Calculated properties

[rVV10] C10H6Ga2F4N4 (C2/m) (remark: doubtful): conduction-band effective mass = 2.34 m_e